DFT results

Formula  Symmetry  Case  Method  Remark  Result
RuAsO4  I41md  neutral As vacancy, 24-atom cell, from the pure elements  HSE06 hybrid DFT  doubtful: it includes the strain energy of another functional's geometry  E_form 4.2 eV
Sr₃Au₄Cu₂(001)  No. 12  8.4 Å thick film  optB88-vdW  -  work function φ 3.5 eV
alpha-B  -  Co on a lattice site (7-fold site), 1 in every 48 substituted  PET-OMat-S (machine-learned potential)  -  substitution energy 1.5 eV
SrRuP2O8  C2/m  -  DFT (PBEsol)  -  density of states within about 0.4 eV of the Fermi energy 0.237 states/eV per atom; degree of spin polarisation around EF -70.94 %; modulus of rigidity (Hill average) 44.26 GPa; Young's modulus (Voigt–Reuss–Hill average) 110.9 GPa; maximum spin magnetic moment on a single atom 1.149 μ_B; Poisson's ratio from the Hill-averaged bulk and shear moduli 0.252